crystal	space group	system	theory	remark	density of states within about 0.4 eV of the Fermi energy [states/eV per atom]
delta-MoN	P63mc	S substituting for N (site 2 of 2), 1 in 16	LDA	doubtful: the average over energy may be far from the value at the Fermi level itself, and can even change the other way	0.427